Q: What does transition-state theory on rev-vdW-DF2//r2SCAN+rVV10 give for MoCl5 adsorbed on a full inhibitor layer of (3-aminopropyl)triethoxysilane (bound by APTES → SiC7H18NO2* + C2H5O*; 1.3 per nm²), less one molecule per cell, on bare tungsten(110) (10 Pa gas pressure, 1.48 nm² cell) (remark: not checked against measurements; its electronic state is in doubt; with estimated vibrations)?
A: The log10(equilibrium coverage) of the molecularly adsorbed species at 400 °C, as a fraction of sites and with reactions neglected is 0.0.

Task: estimate the transition-state theory on optB88-vdW//r2SCAN+rVV10 result for (dimethylamino)dimethyl(3,3,3-trifluoropropyl)silane adsorbed on bare TiN(100) (1.16 nm² cell, gas at 10 Pa) (remark: not checked against measurements).
Answer: log10(equilibrium coverage) of the molecularly adsorbed species at 250 °C, as a fraction of sites and with reactions neglected -3.7

Q: What does transition-state theory on r2SCAN+rVV10 give for H2 adsorbed on amorphous MoO3 with 4.1 OH per nm² (a model of molybdenum's native oxide), carrying the product of O-H* + MoO2(acac)2 → O-MoO2(acac)* + Hacac (10 Pa gas pressure, 1.46 nm² cell) (remark: not checked against measurements; one patch of a glass that a learned potential made; the precursor's own reaction is doubtful)?
A: The log10(equilibrium coverage) of the molecularly adsorbed species at 250 °C, as a fraction of sites and with reactions neglected is -7.1.

Task: estimate the transition-state theory on optB88-vdW//r2SCAN+rVV10 result for tricarbonyl(trimethylenemethane)ruthenium adsorbed on a full inhibitor layer of phenylphosphonic acid (bound by PhPO3H2 + OH* → PC6H6O3* + H2O; 3.4 per nm²) on amorphous SiO2 with 4.1 OH per nm² (1.45 nm² cell, gas at 10 Pa) (remark: not checked against measurements; one patch of a glass that a learned potential made; the slab has a lower form; with estimated vibrations).
Answer: log10(equilibrium coverage) of the molecularly adsorbed species at 250 °C, as a fraction of sites and with reactions neglected -7.3

Q: What does transition-state theory on rev-vdW-DF2//r2SCAN+rVV10 give for MoO2Cl2 adsorbed on a full inhibitor layer of bis(dimethylamino)dimethylsilane (bound by SiMe2(NMe2)2 + H* → SiC4H12N* + C2H7N; 1.7 per nm²) on OH-terminated amorphous HfO2 (6.7 OH nm⁻²) (10 Pa gas pressure, 1.19 nm² cell) (remark: not checked against measurements; one patch of a glass that a learned potential made; with estimated vibrations)?
A: The log10(equilibrium coverage) of the molecularly adsorbed species at 400 °C, as a fraction of sites and with reactions neglected is -4.0.

Task: estimate the transition-state theory on optB88-vdW//r2SCAN+rVV10 result for bis(ethylcyclopentadienyl)ruthenium adsorbed on a full inhibitor layer of 1,3-diisopropylimidazol-2-ylidene (bound by IiPr → IiPr*; 1.3 per nm²), less one molecule per cell, on bare copper(111) (10 Pa gas pressure, 1.48 nm² cell) (remark: not checked against measurements; with estimated vibrations).
Answer: log10(equilibrium coverage) of the molecularly adsorbed species at 250 °C, as a fraction of sites and with reactions neglected -2.1

Q: What does transition-state theory on r2SCAN+rVV10 give for dicobalt hexacarbonyl tert-butylacetylene adsorbed on a full inhibitor layer of (dimethylamino)trimethylsilane (bound by SiMe3(NMe2) → SiC5H14N* + ½ H2; 1.9 per nm²), less one molecule per cell, on bare ruthenium(0001) (10 Pa gas pressure, 1.57 nm² cell) (remark: not checked against measurements; with estimated vibrations)?
A: The log10(equilibrium coverage) of the molecularly adsorbed species at 250 °C, as a fraction of sites and with reactions neglected is 0.0.

Task: estimate the transition-state theory on optB88-vdW//r2SCAN+rVV10 result for MoCl5 adsorbed on a full inhibitor layer of 1,2-ethanedithiol (bound by ethanedithiol + OH* → C2H5S2* + H2O; 2.7 per nm²) on OH-terminated amorphous Al2O3 (7.2 OH nm⁻²) (10 Pa gas pressure, 1.11 nm² cell) (remark: not checked against measurements; one patch of a glass that a learned potential made; the reference layer relaxed to a lower form; the slab has a lower form; with estimated vibrations).
Answer: log10(equilibrium coverage) of the molecularly adsorbed species at 400 °C, as a fraction of sites and with reactions neglected -4.0

Q: What does transition-state theory on r2SCAN+rVV10 give for MoO2Cl2 adsorbed on a full inhibitor layer of aniline (bound by aniline → C6H6N* + H*; 2.7 per nm²) on bare NiSi(010), in the setting Pnma, whose b is the shortest axis (1.13 nm² cell, gas at 10 Pa) (remark: not checked against measurements; the slab has a lower form; with estimated vibrations)?
A: The log10(equilibrium coverage) of the molecularly adsorbed species at 400 °C, as a fraction of sites and with reactions neglected is 0.0.

Q: What does transition-state theory on r2SCAN+rVV10 give for tetrakis(dimethylamido)hafnium adsorbed on a full inhibitor layer of butanal (bound by butanal → C4H7O* + ½ H2; 6.1 per nm²), less one molecule per cell, on bare cobalt(0001) (10 Pa gas pressure, 1.47 nm² cell) (remark: not checked against measurements; the reference layer relaxed to a lower form; with estimated vibrations)?
A: The log10(equilibrium coverage) of the molecularly adsorbed species at 250 °C, as a fraction of sites and with reactions neglected is -10.8.

Q: What does transition-state theory on rev-vdW-DF2//r2SCAN+rVV10 give for dicarbonyl(methylcyclopentadienyl)(nitrosyl)molybdenum adsorbed on a full inhibitor layer of aniline (bound by aniline → C6H6N* + ½ H2; 2.6 per nm²), less one molecule per cell, on bare Mo(110) (1.54 nm² cell, gas at 10 Pa) (remark: not checked against measurements; the adsorbed molecule has taken so much charge that it has all but reacted; with estimated vibrations)?
A: The log10(equilibrium coverage) of the molecularly adsorbed species at 250 °C, as a fraction of sites and with reactions neglected is 0.0.

Task: estimate the transition-state theory on optB88-vdW//r2SCAN+rVV10 result for MoOCl4 adsorbed on hydroxylated rutile SnO2(110), with 4.7 terminal OH and 4.7 bridging OH per nm² (1.29 nm² cell, gas at 10 Pa) (remark: not checked against measurements; a lower, reacted state exists; includes a surface proton's move; sensitive to the slab's thickness).
Answer: log10(equilibrium coverage) of the molecularly adsorbed species at 250 °C, as a fraction of sites and with reactions neglected -2.9